First-principles data

A neutral Rh vacancy (site 3 of 3) in La2Rh4AuAs3 (P-4m2) (30-atom cell) was studied in MS0, where its DOS within ~0.4 eV of E<sub>F</sub> equals 0.556 states/eV per atom.
Al8 B18 Zr1 (C2/c, No. 15) (middle dopant pair) was studied in optB88-vdW, where its DOS within ~0.4 eV of E<sub>F</sub> equals 0.143 states/eV per atom.
Within optB88-vdW, N3 Ti2 Zr1 (P-3m1, No. 164) is found to have a DOS within ~0.4 eV of E<sub>F</sub> of 0.397 states/eV per atom.
Within HSE06 hybrid DFT, Ge1 Hf1 Pt1 (P31m, No. 157) (remark: doubtful: the cell's symmetry or starting geometry may have kept it from a lower structure) is found to have a DOS within ~0.4 eV of E<sub>F</sub> of 0.278 states/eV per atom.
Sc substituting for Ba (site 2 of 2) in 6H-BaFeO3 (P63/mmc) (1 in 6) was studied in BEEF-vdW, where its DOS within ~0.4 eV of E<sub>F</sub> equals 0.332 states/eV per atom, its spin polarization near the Fermi level equals -81.33 %, its net spin magnetic moment per cell equals 18.99 μB and its highest spin magnetic moment among all atomic sites equals 3.680 μB.
Within r2SCAN meta-GGA, V<sub>Hf</sub><sup>0</sup> in Hf1 Si4 Ti1 (F222, No. 22) (36 atoms per supercell) is found to have a DOS within ~0.4 eV of E<sub>F</sub> of 0.380 states/eV per atom.
Within DFT-LDA, RhNiAl2 (P4/mmm) is found to have a DOS within ~0.4 eV of E<sub>F</sub> of 0.490 states/eV per atom.
Si<sub>Al</sub> in Al1 Pd9 Ti2 (P4/mmm, No. 123) (site fraction 1/4) was studied in r2SCAN meta-GGA, where its DOS within ~0.4 eV of E<sub>F</sub> equals 0.346 states/eV per atom.
Pb<sub>Sn</sub> (site 2 of 3) in Ir1 La2 Ni3 Sn4 (C222, No. 21) (site fraction 1/12) was studied in optB88-vdW, where its DOS within ~0.4 eV of E<sub>F</sub> equals 0.666 states/eV per atom.
Within DFT-LDA, a neutral Ge vacancy (site 1 of 5) in SnGe9 (I-4m2) (30-atom cell) is found to have a DOS within ~0.4 eV of E<sub>F</sub> of 0.210 states/eV per atom.
Ga<sub>Si</sub> (site 7 of 7) in C1 Si7 Sn8 (P1, No. 1) (site fraction 1/14) was studied in r2SCAN meta-GGA, where its DOS within ~0.4 eV of E<sub>F</sub> equals 0.130 states/eV per atom.
Within HSE06 hybrid DFT, a neutral Ta-on-W antisite (site 2 of 2) in TaW2SnS8 (P3m1) (36-atom cell) is found to have a DOS within ~0.4 eV of E<sub>F</sub> of 0.236 states/eV per atom.